Computed values

1. sulphur (C222₁): HISS calculated band gap 2.99 eV [experimental value: S (orthorhombic, Fddd): band gap 2.6 eV]
2. Ag₃Mg (P6₃/mmc), keeping the PdAg₃ lattice: LDA calculated band gap 0.00 eV
3. BaO₆PbW (P312), at p = 4 GPa: PBEsol calculated band gap 1.37 eV
4. NaAlGe (F-43m): HSE06 calculated band gap 0.78 eV
5. Hg₂Sr (Cmmm): optB88-vdW calculated band gap 0.00 eV
6. F₈OW₂ (C2/m), (001) biaxial strain, ε = +3.6%: HSE06 calculated band gap 1.10 eV
7. AlGaI₆Sn (R3): r2SCAN calculated band gap 2.52 eV
8. bismuthinite (Bi2S3) (Pnma): HSE06+D3(BJ) calculated band gap 1.86 eV [experimental value: band gap 1.3 eV (orthorhombic)]
9. AlAs₃GaIn₂P (Cm), (001) plane strained biaxially by +2%, remaining dimensions unchanged: DD-RSH-CAM calculated band gap 1.05 eV
10. MoO₈V₂ (Cmm2), -0.75% uniaxial strain parallel to [010]: TASK calculated band gap 1.64 eV
11. GaScSiZn (Pmmm), keeping the ScZnGaAl lattice: HSE06 calculated band gap 0.00 eV
12. InAl2N3 (P-3m1): B3LYP calculated band gap 4.14 eV
13. defect chalcopyrite CdAl2S4 (I-4): PBEsol calculated band gap 2.82 eV [experimental value: band gap 4.2 eV (tetragonal, approximate)]
14. Au₂CuMg₃ (Cmmm): HSE06 calculated band gap 0.00 eV
15. hydrogen (Pa3̄): GW (G₀W₀@r2SCAN) (remark: doubtful: the pseudopotential, basis or grid may have caused an error) calculated band gap 15.28 eV [experimental value: H2 (solid, P63/mmc): optical gap 10.9 eV (electronic excitation threshold at zero pressure)]
16. Co₂Ge₂La (I4/mmm), keeping the LaAu₂Ge₂ lattice: HISS calculated band gap 0.00 eV
17. La₃NSn (Pm3̄m): WC calculated band gap 0.00 eV
18. molybdenum dinitride (P6̄m2): LDA calculated band gap 0.98 eV
19. ScPd4AlGa2 (P4/mmm): PBEsol+DMFT calculated band gap 0.00 eV
20. Na2SnO3 (C2/c): HISS calculated band gap 4.60 eV
21. Cd4SSe3 (R3m): GW (G₀W₀@r2SCAN) calculated band gap 1.57 eV
22. CdSTe₃Zn₃ (Amm2): OFR2 calculated band gap 0.99 eV
23. RbBr2 (I4/mmm): optB88-vdW calculated band gap 1.46 eV
24. GeHfN₂O (Cm): DD-r2SCANH calculated band gap 4.61 eV
25. CO₄Si (P1): DD-PBE0 calculated band gap 10.97 eV
26. As₄GaIn₄P (R3m), (0001) biaxial strain, ε = +4.5%: HISS calculated band gap 0.48 eV
27. CdGeO₄Pb (Pmc2₁), (100) biaxial strain, ε = +0.8%: MN15-L calculated band gap 0.00 eV
28. Pd4AuIn (P-1): HSE06 calculated band gap 0.00 eV
29. ordered Cs₀.₅Li₀.₅I (P4/nmm), uniaxially strained by +3% along [001], zero transverse strain: GW (G₀W₀@r2SCAN) calculated band gap 5.52 eV
30. aluminum monoxycarbide (R3̄m), (101̄0) biaxial strain, ε = +2.25%: GW (G₀W₀@r2SCAN) calculated band gap 1.84 eV
31. In₄S₃SeTe₂ (R3m), keeping the Sb₄S₃SeTe₂ lattice: r2SCAN+D3(BJ) calculated band gap 0.00 eV
32. BaMg₂S₃ (Immm): PBEsol calculated band gap 1.82 eV